{"compound": "wurtzite zinc oxide", "system": "interstitial C (Cᵢ), 1×10²⁰ defects per cm³ in the +1 charge state, 1 unpaired spin each, without phonon-carrier scattering, isotropic average", "method": "HSE06 (partly with r2SCAN force constants) + T-matrix and Boltzmann transport", "remark": "the same calculation in r2SCAN missed its lab check on dopants that give free carriers; the defect's scattering is probably a little low; leaves out scattering by the defect's spin or reorientation; from a small supercell, whose images affect the defect strongly; rough, as an atom is too loosely held to be harmonic", "relative reduction in κ_ph (300 K) [%]": 35, "defect-induced thermal resistivity at room temperature [m K/kW]": 10}
{"compound": "β-PbF₂ (111) facet", "system": "reaction Pb* + 2 F* + 2 NH3(g) → Pb vacancy + PbF2(NH3)2(g) at a top Pb atom (originally bonded to 7 F), 1.35 nm^2 surface supercell", "method": "HSE06-D3(BJ)//r2SCAN+rVV10", "remark": "not checked against measurements; the vacancy's form may be peculiar to r2SCAN+rVV10", "overall reaction energy per atom removed [eV]": 1.68}
{"compound": "extra hydrogen atom in an interstitial position near the Al₂O₃/SiC(0001) boundary (4H polytype)", "system": "0.4 Å into the amorphous Al2O3 from interface 2, the C face, (000-1), of 4H-SiC against Al2O3, bonded to 1 C at charge +1, bonded to 1 C at charge -1, Fermi level at the VBM of 4H-SiC, against H2 molecules", "method": "HSE06", "remark": "one site in one model; the H stays a proton, with its electrons on the stack's own atoms; not checked against measurements", "E^f (q = 0) [eV]": 1.03}
{"compound": "InP (110) surface, no adsorbates", "system": "etch step *PH2 + *PH → *P + PH3(g) (PH3 forming from PH2 and a neighbouring PH; once the site has reacted with 3 HCl), 1.47 nm^2 surface supercell", "method": "RPBE//r2SCAN+rVV10", "remark": "not checked against measurements; a higher saddle may lie on the way; the initial surface may have a lower form; the reference surface relaxed to a lower form; the saddle covers only a later part of the step; the saddle covers only part of the step", "reverse activation barrier relative to the adsorbed products [eV]": 0.28}
{"compound": "amorphous mixed oxide of indium, gallium and zinc in the atomic proportions 5:1:3", "system": "O atom (of a hydroxyl; neighbours Ga at 1.97 Å (which has 4 O), In at 2.16 Å (5 O), Zn at 2.35 Å (5 O); H at 0.994 Å; 0.99 Å from the defect) at interstitial H (charge +1; as a hydroxyl; nearest metals Ga at 2.3 Å, In at 2.5 Å, Ga at 2.8 Å, In at 2.9 Å and Zn at 3.0 Å)", "method": "r2SCAN ΔSCF", "remark": "a learned potential made the glass; includes a lasting rearrangement of the glass; without the cell's charged background, about 0.2 eV higher per unit of positive charge", "O 1s XPS binding energy shift vs. the mean over O atoms in the defect-free film [eV]": 1.74}
{"compound": "isolated Mo adatom on strained Ag(111) (in-plane ε_xx = ε_yy = −3%)", "method": "r2SCAN+rVV10", "remark": "not checked against measurements", "minimum activation energy for surface diffusion by hopping [eV]": 0.023}
{"compound": "short-circuited metal-insulator-metal stack of hexagonal wurtzite GaN(0001) with NiO₂-terminated LaNiO₃(001) on both sides", "system": "8 cation planes thick, cubic perovskite LaNiO3 strained to fit the film, single domain, at the interface that the polarization points away from", "method": "r2SCAN+rVV10", "remark": "not checked against measurements; an electrode reconstructed; an interface reacted", "surface density of contacts between the film's N and the electrode's Ni [per nm²]": 11.4, "closest N(film)···Ni(electrode) contact [Å]": 1.75, "mean interfacial bond length between film N and electrode Ni [Å]": 1.86, "surface density of contacts between the film's Ga and the electrode's O [per nm²]": 22.8, "closest Ga(film)···O(electrode) contact [Å]": 1.87, "mean interfacial bond length between film Ga and electrode O [Å]": 1.92}
{"compound": "amorphous In-Zn mixed oxide with a molar In-to-Zn ratio of 5:1", "system": "O atom (bonded to 3 In and 1 Zn; to 5 In without the defect; 2.31 Å from the defect) at an O vacancy (charge +2; the missing O was bonded to 3 In and 1 Zn; nearest metals Zn at 1.3 Å, In at 2.3 Å, In at 2.4 Å, In at 2.9 Å and Zn at 3.2 Å)", "method": "r2SCAN", "remark": "not checked against measurements; a learned potential made the glass; includes a lasting rearrangement of the glass; without the cell's charged background, about 0.2 eV higher per unit of positive charge; with the core hole its sign may differ", "initial-state O 1s core-level shift (CLS) from the mean O binding energy in the defect-free film [eV]": 0.43, "ΔE_B(O 1s, initial state) with respect to the same site in the defect-free cell [eV]": 0.11}